At the r²SCAN level, IrPtNi3Al5 (space group P4mm) shows a volume of 12.6 Å³/atom.